{"compound": "InGa2As3", "space_group": "Imm2", "method": "GGA-PBEsol", "lattice constant a [Å]": 4.106, "lattice parameter b [Å]": 12.33, "lattice parameter c [Å]": 5.829}